[HSE06] Cr2Ni3Pt3 (space group Fmmm) (remark: doubtful: the cell isn't fully relaxed): B_0 = 159 GPa
[PET-OMAD-S (machine-learned potential)] CsKScBiSe4 (space group P2/m): B_0 = 38 GPa
[PBEsol] SrCa2Ag2Zn (space group C2/m): B_0 = 37 GPa
[HSE06+D3(BJ)] Ti3Se2S4 (space group C2/m): B_0 = 49 GPa
[PET-OMAD-S (machine-learned potential)] Ca2PdAu (space group Fm-3m): B_0 = 58 GPa
[PBEsol] Zr3Cu2AuGa3Sn3 (space group P-1): B_0 = 116 GPa
[PET-MAD-S 1.6 (machine-learned potential)] PtPd2Cu (space group P4/mmm): B_0 = 189 GPa
[vdW-DF2] YIrH6 (space group R-3m): B_0 = 76 GPa
[PET-OMat-S (machine-learned potential)] Ir2NiPt2 (space group R-3m): B_0 = 263 GPa
[PBEsol] ZrSi5N8 (space group R-3m): B_0 = 260 GPa
[rVV10] Br2ICl (space group C2/m): B_0 = 15 GPa
[r2SCAN+D3(BJ)] VSn2Se6 (space group R-3) (remark: not the ground state; doubtful): B_0 = 37 GPa
[LDA+SOC] Sr4SeTeS2 (space group Cmmm): B_0 = 50 GPa
[PET-OMat-S (machine-learned potential)] Ga2In2N3As (space group Cm): B_0 = 88 GPa
[PET-OMat-S (machine-learned potential)] SrMgAgSi2 (space group I-4m2): B_0 = 59 GPa
[PBEsol] TaTi2W3 (space group Amm2): B_0 = 218 GPa
[AM05] Rb2SiH6 (space group Fm-3m): B_0 = 17 GPa
[PET-OMAD-S (machine-learned potential)] RuZnGa2 (space group P4/mmm) (remark: doubtful: it relaxed to a cell whose proportions differ from the given one's by over 8%): B_0 = 150 GPa
[PET-OMAD-S (machine-learned potential)] PbCd5Te3S3 (space group P1): B_0 = 43 GPa
[EAM (force field)] TiNiPd2 (space group P4/mmm): B_0 = 134 GPa
[MACE-MPA-0 (machine-learned potential)] NbMo (space group Imma): B_0 = 248 GPa
[PBEsol] V6Mo3MnCr2 (space group Cmmm): B_0 = 243 GPa
[rVV10] AsSe2S3F (space group P1): B_0 = 17 GPa
[PBEsol] K3InCl6 (space group R-3): B_0 = 17 GPa
[PBEsol] Pt7Sn (space group Fm-3m): B_0 = 257 GPa
[PBEsol] Zr3Nb3N4 (space group R32): B_0 = 251 GPa
[HSE06] ScRuGa5 (space group P4/mmm): B_0 = 102 GPa
[HSE06] InAl2AsP2 (space group P3m1): B_0 = 78 GPa
[PBEsol] Pd3PtTe4 (space group C2/m): B_0 = 121 GPa
[SevenNet-l3i5 (machine-learned potential)] LiAgCdSiSe3Te (space group P1): B_0 = 34 GPa
[PBEsol] Ca2CdSO6 (space group R-3): B_0 = 140 GPa
[PBEsol] Cs3TlF4 (space group R3m): B_0 = 21 GPa